{"formula": "α-cristobalite SiO2(101) with 4.9 single silanols per nm²", "case": "Cl atom (in Cl4HMoO; bonded to Mo; one of 4 alike) of the adsorbed product of the step O-H* + MoOCl4 → O-MoCl4(OH)*, coverage 0.61 per nm²", "xc": "HSE06 ΔSCF on r2SCAN+rVV10 geometries", "remark": "its lab check passed, but had no case like this; the product may have lower forms", "Cl 2p3/2 XPS binding energy referred to the vacuum level of the surface before adsorption and calibrated to a single measured peak [eV]": 204.64}